crystal & space group & theory & calculated bandgap [eV] \\
\hline
InTe$_2$O$_5$F & C222$_1$ & HSE & 4.6 \\